DFT results

* L12 CoPt<sub>3</sub>, +1% uniaxial strain along [001]: WC density of states within about 0.2 eV of the Fermi energy 1.386 states/eV per atom, Fermi velocity averaged over the Fermi surface 3.311 10⁵ m/s, spin polarization around the Fermi energy -39.74 %, maximum site-projected spin moment 1.879 μ_B, magnetocrystalline anisotropy energy E<sub>MCA</sub> (positive favors an easy axis) 0.046 meV per atom, magnetocrystalline anisotropy energy per unit volume (positive values favor an easy axis) 0.524 MJ/m³; vs expt.: CoPt3 (phase not stated): magnetic anisotropy constant = 0.38 MJ/m³ (uniaxial perpendicular Ku, polycrystalline MBE film grown on silica at 300 C); unstrained CoPt3 (Cu3Au type, Pm-3m): ordered moment = 1.64 μB (for Co, atomically ordered)
* IrPtAg<sub>3</sub>Al<sub>5</sub> in P4mm: PBEsol density of states within about 0.2 eV of the Fermi energy 0.306 states/eV per atom
* Na<sub>6</sub>ZnSn<sub>2</sub> in C2/m: BLYP density of states within about 0.2 eV of the Fermi energy 0.072 states/eV per atom
* KGaOTe in Pmm2: LDA density of states within about 0.2 eV of the Fermi energy 0.191 states/eV per atom, Fermi velocity averaged over the Fermi surface 9.431 10⁵ m/s
* RhPtNiGa in F-43m, +2.25% biaxial strain in the (110) plane, other dimensions held: HSE06 density of states within about 0.2 eV of the Fermi energy 0.341 states/eV per atom, spin polarization around the Fermi energy -31.15 %, maximum site-projected spin moment 1.385 μ_B
* h-zirconium ruthenium phosphide in P-62m, +0.5% biaxial strain in the (11-20) plane: PBEsol (remark: doubtful: the average over energy may be far from the value at the Fermi level itself, and can even change the other way) density of states within about 0.2 eV of the Fermi energy 0.636 states/eV per atom
* Hf<sub>4</sub>CdC<sub>2</sub>As in P-6m2: r2SCAN+rVV10 density of states within about 0.2 eV of the Fermi energy 0.441 states/eV per atom
* Ba<sub>3</sub>Ga<sub>4</sub>Ge<sub>2</sub> in C2/m: r2SCAN+D3(BJ) density of states within about 0.2 eV of the Fermi energy 0.387 states/eV per atom